Simulation summary

Task: estimate the HSE06 + Boltzmann transport with a constant mean free path result for Be17 Ti2 (R3̄m, No. 166) (after r2SCAN structural relaxation) (remark: the same calculation in r2SCAN missed its lab check).
Answer: ordinary Hall coefficient R0 at 295 K in a weak field parallel to a (negative for electron-like carriers) 3.85 ×10⁻¹⁰ m³/C, ordinary weak-field Hall coefficient at 295 K with the field along the c axis (negative for electron-like carriers) 2.17 ×10⁻¹⁰ m³/C and 295 K ordinary Hall coeff. (low field, avg. over directions, − for electrons, + for holes) 3.29 ×10⁻¹⁰ m³/C

Task: estimate the a collision-limit estimate on ωB97M-V//PBE0-D3(BJ) result for the gas-phase reaction BH2Et → BHEt + H (remark: not checked against measurements).
Answer: log10 of the upper-bound first-order rate constant (s⁻¹) in the high-pressure limit at 200 °C -31.6, log10 of the upper-bound first-order rate constant (s⁻¹) in the high-pressure limit at 300 °C -23.1 and log10 of the upper-bound first-order rate constant (s⁻¹) in the high-pressure limit at 400 °C -17.1

Task: estimate the RPBE//rev-vdW-DF2 result for the reaction Al(CH3CH(CH2)CH3)I2* → AlI2* + CH3CH(CH2)CH3* on Al-terminated Al3Ti(110).
Answer: transition-state energy relative to the gas-phase reactant -0.39 eV

Task: estimate the rev-vdW-DF2 result for the band of the O-H stretch of hydrogen-bonded OH bonded to Si (one mode per cell) at the reacting site after the step O-H* + SiMe3(NMe2) → O-SiMe3* + HNMe2 on 4H-SiC(0001):OH (1 OH per top Si) (supercell cross-section 1.0 nm²) (remark: not checked against measurements; an idealized termination; the product may have lower forms).
Answer: IR band intensity per simulation cell (electric field along the surface normal) 76 km/mol

Task: estimate the PBEsol + Landauer transport result for W substituting for Ni at the Σ5 (310)[001] symmetric tilt grain boundary in CsCl-type NiAl (1.29 solute atoms per nm²) (remark: the same calculation in r2SCAN missed its lab check on pure metals' clean boundaries; may not be converged).
Answer: additional specific resistance due to the solute 0.314 fΩ m², RA 0.870 fΩ m², R̄ 46.7 % and Landauer conductance per unit area 0.5366 ×10¹⁵ S/m²

Task: estimate the r2SCAN result for B segregated at the Σ5 (210)[001] symmetric tilt grain boundary in fcc Cu (most energetically favourable site, 1 impurity atom per 0.86 nm²).
Answer: nearest Cu neighbor distance of the B solute 2.09 Å, net Bader charge of the B solute -0.34 e and volume of the Voronoi polyhedron around the B solute 8.6 Å3

Q: What does r2SCAN+rVV10 give for Gd-doped layered hexagonal AlN (33.3% of cation sites, layers held flat) (wz (0001) in-plane lattice, ε∥ = -1%, 1 SQS, Al₃₂Gd₁₆N₄₈) (remark: not checked against measurements)?
A: The energy relative to the wurtzite film is 425.5 meV per formula unit.

Q: What does HSE06 on r2SCAN+rVV10 geometries give for NaCl-type Al₀.₈₃Sc₀.₁₇N with O substituting 6.25% of the anions, charge-balanced by vacancies on 2.08% of the cation sites (zero external stress, random alloy modelled by one Al₃₉Sc₈N₄₅O₃ SQS) (remark: this method missed its lab check)?
A: The calculated band-gap energy (counting any defect levels) is 3.5 eV.

Q: What does r2SCAN give for an In atom (bonded to 4 O; 3.07 Å from the defect) at interstitial H (charge -1; as H on metal; nearest metals Zn at 1.7 Å, In at 1.9 Å, Ga at 2.9 Å, In at 3.1 Å and Ga at 3.5 Å) in amorphous InGaZnO4 (cooled at 270 K/ps) (remark: such values missed their lab check, which had only other elements; a learned potential made the glass; usually not the lowest form at this charge; includes a lasting rearrangement of the glass; the sign means little, as η is near 1)?
A: The ¹¹⁵In quadrupolar coupling constant C_Q is -225 MHz and the quadrupole asymmetry parameter η is 0.99.

Task: estimate the PBEsol on r2SCAN+rVV10 geometries result for an unsupported (112̄0) slab of corundum-type α-Ga₂O₃ (space group R3̄c) containing 6 cation layers (pristine surface, indexed using lattice parameters 5.0, 5.0 and 13.4 Å) (remark: not checked against measurements).
Answer: specific surface energy (mean of both faces) 1.5 J m⁻², energy relative to the bulk β (C2/m) phase 318.1 meV per cation, energy of the crystal that it was cut from relative to the bulk β (C2/m) phase 24.7 meV per cation and magnitude of the vacuum-level offset between the two faces 0.00 eV

Q: What does r2SCAN ΔSCF on r2SCAN+rVV10 geometries give for a C atom (bonded to 2 H, C and S) of intact adsorbed EtSH on pristine NiSi(010) in the Pnma setting with b as the smallest lattice parameter (adsorbed at a surface density of 0.89 × 10¹⁴ per cm²) (remark: its lab check passed, but had no case like this; the thin slab distorts; the surface is metastable, as it has a lower form; at best metastable, as a reacted form is lower)?
A: The BE(C 1s) relative to the Fermi edge with single-line experimental calibration is 285.55 eV.

Q: What does ωB97M-V/SMD//B3LYP-D4 with no outer waters give for the triply charged cation [Ru(C₄H₁₃N₃)(H₂O)₃]³⁺ in water (octahedral, doublet, ligand bound by 3 amine N; ligand, in any protonation state: diethylenetriamine)?
A: The IAO charge on Ru is 1.28 e, the intrinsic atomic orbital charge on the diethylenetriamine ligand is 1.10 e, the mean IAO charge of the aqua ligands is 0.21 e, the net atomic charge of the most positive H from IAO population analysis is 0.450 e and the Ru spin population is 0.99.

Task: estimate the rev-vdW-DF2//r2SCAN+rVV10 result for the ligand transfer O* + Htfac → O-H* + tfac* (tfac = trifluoroacetylacetonate), which hands tfac to a top Si atom (originally bonded to 4 O) on a-SiO₂, 1.4 free OH per square nanometre (1.45 nm^2 surface supercell) (remark: not checked against measurements; one patch of a glass that a learned potential made; other bonds change too; the site is in a strained three-membered ring; the surface is metastable, as it has a lower form).
Answer: energy of the product relative to the separated reactants -1.11 eV

Q: What does optB88-vdW//rev-vdW-DF2 give for the reaction Ru(cymene)(tmm)(g) + 14 O2(g) → Ru(s) + 14 CO2(g) + 10 H2(g) (cymene: p-cymene, tmm: trimethylenemethane) (remark: this method missed its lab check, putting depositions too far uphill)?
A: The electronic energy of reaction is -54.89 eV, the ΔG_rxn (200 °C, each gas at 1 bar) is -61.19 eV, the ΔG_rxn (300 °C, each gas at 1 bar) is -62.20 eV and the ΔG_rxn (400 °C, each gas at 1 bar) is -63.25 eV.

Q: What does rev-vdW-DF2 on r2SCAN+rVV10 geometries give for Ni/1T-PtSe₂ monolayer with one upper-face Se monovacancy (one Ni atom, no substrate) (remark: not checked against measurements)?
A: The Ea for penetration of the sheet from above, from the landing site is 1.28 eV.

Task: estimate the r2SCAN-D4//ωB97X-D3(BJ) result for gaseous GaMe2(tBu) (name: (tert-butyl)dimethylgallium) (remark: not checked against measurements; the ion is at best metastable).
Answer: adiabatic electron affinity (EA_a) 0.16 eV and vertical detachment energy (VDE) of the anion 0.89 eV

Task: estimate the rev-vdW-DF2 result for the reaction NH3* + O* → NH2* + OH* on Si-terminated TaSi2(10-12) (remark: not checked against measurements; the surface itself rearranges).
Answer: ΔE of reaction with adsorbates at infinite separation 0.03 eV

Task: estimate the r2SCAN+rVV10//rev-vdW-DF2 result for Si-terminated IrSi(011) slab (axes b < a < c) carrying adsorbed SiH₂CH₃ (remark: the same calculation in rev-vdW-DF2 missed its lab check).
Answer: energy of formation from CH₄(g), SiH₄(g) and H₂(g) -1.58 eV

Q: What does transition-state theory on r2SCAN-D4//PBE0-D3(BJ) give for the gas-phase reaction Hf(OtBu)4 + H2O → Hf(OH)(OtBu)3 + tBuOH (remark: not checked against measurements; the saddle lies below the separated products; the reactants first form a complex; the barrier from the reactants' complex may be much higher)?
A: The log10 of the rate per molecule in s⁻¹ at a co-reactant partial pressure of 100 Pa and 200 °C is 1.3, the log10 of the rate per molecule in s⁻¹ at a co-reactant partial pressure of 100 Pa and 300 °C is 1.0 and the log10 of the rate per molecule in s⁻¹ at a co-reactant partial pressure of 100 Pa and 400 °C is 0.9.

Q: What does r2SCAN+rVV10 give for the reaction Si-Si + H2O → Si-OH + H-Si of one molecule with one Si-Si bond in amorphous SiOₓ with x = 1.5 (modelled as Si44O66) (at one 2.33 Å bond picked as typical, with the attacked Si bonded to 3 O and 1 Si, and the leaving Si to 1 O and 3 Si at angles of 104°, 108° and 114° to the bond, at the transition state) (remark: the glass is a bond-switching model; other bonds change too; the highest of 2 saddles)?
A: The atoms-in-molecules (AIM) charge on the Si undergoing attack is 2.93 e, the atoms-in-molecules (AIM) net charge of the leaving silicon is 0.85 e, the Bader effective charge of the O atom originating from the molecule is -1.28 e and the Bader charge on the transferred H atom is -0.65 e.

Task: estimate the r2SCAN result for an O atom (bonded to 1 In and 3 Zn; 2.95 Å from the defect) at an O vacancy (charge 0; the missing O was bonded to 1 In and 3 Zn; nearest metals In at 1.7 Å, Zn at 1.7 Å, Zn at 1.7 Å, Zn at 2.6 Å and Zn at 3.3 Å) in amorphous indium zinc oxide with an atomic In:Zn ratio of 1:1 (remark: not checked against measurements; a learned potential made the glass; with the core hole its sign may differ).
Answer: initial-state ΔBE(O 1s) vs. the O mean in the defect-free film -0.37 eV and defect-induced initial-state shift in the O 1s binding energy of the same atom 0.05 eV

Q: What does r2SCAN+rVV10 give for polar orthorhombic Hf₀.₅Zr₀.₅O₂ (space group Pca2_1) with 12.5% of the cations replaced by In and 12.5% by Nb (no applied stress, one quasirandom Hf₁₂Zr₁₂In₄Nb₄O₆₄ supercell, lowest-energy route found for polarity inversion of 32 f.u., path unconstrained) (remark: not checked against measurements)?
A: The barrier height for polarization switching is 42.0 meV per formula unit.

Q: What does LDA give for CaTiO₃ perovskite (2 Ta_Ti + 1 Ca vacancy per 8 f.u.) (lowest-energy config. found, stress = 0, SG P1, pseudocubic a ≤ b ≤ c, single domain, 0 K, const. strain) (remark: the same calculation in r2SCAN+rVV10 missed its lab check; the cell is polar, so this may be a frozen ferroelectric's response; r2SCAN+rVV10 overestimates undoped CaTiO3's permittivity)?
A: The large-signal permittivity along b over ±1 MV/cm is 87.6, the polarization change ΔP along b under a field of 1 MV/cm applied in the stiffer sense is 7.40 μC/cm2, the b-axis energy storage density (ESD) at 1 MV/cm in the stiffer sense is 3.54 J/cm³, the P(1 MV/cm) − P(0) along the softer sense of b is 7.94 μC/cm2 and the volumetric capacitive energy density at 1 MV cm⁻¹ along b, for the field sign giving the larger induced polarization is 3.87 J/cm³.

Task: estimate the ωB97M-V/C-PCM//B3LYP-D4 with no outer waters and a literature proton hydration energy result for the loss of H⁺ from [TaOCl(OH)₃(H₂O)]⁻ to give [TaOCl(OH)₄]²⁻ in aqueous solution (remark: the same calculation in ωB97M-V/SMD missed its lab check).
Answer: pKa value at 25 °C 7.9